When Hf5Sn4 intermetallic (P6_3/mcm) is calculated with r²SCAN+rVV10, the mass per unit volume is 11.83 g/cm^3, the E_hull (compound itself excluded from the hull) is -34 meV atom⁻¹, the cohesive energy E_c is 5.74 eV per atom and the density of states at the Fermi energy is 0.41 per eV per atom.